Computed values

With r²SCAN+rVV10, we obtain for P42/nmc tetragonal ZrO2, Sc on 6.25% of cation sites, compensating O vacancies on 1.56% of O sites (clamped to the polar phase's (111) plane at -2% biaxial strain, in its own lowest orientation, one quasi-random Zr30Sc2O63 cell) (remark: not checked against measurements) a mean optical permittivity of 5.05.
Calculations on a scandium dopant on a hafnium site (Sc_Hf) in ordered Hf0.5Zr0.5O2 (#7) (polar orthorhombic phase, Hf and Zr in alternate (001) planes, charge -1, atom: Zr with 7 O at 2.01 to 2.28 Å, 3.7 Å from the defect) with r²SCAN ΔSCF (remark: such values missed their lab check, which had only other elements) yield a core-level Zr 3d binding-energy shift (relative to the perfect crystal) of -0.22 eV, an initial-state part of the Zr 3d shift (relative to the perfect crystal) of -0.22 eV and a final-state (screening) part of the Zr 3d shift (relative to the perfect crystal) of 0.00 eV.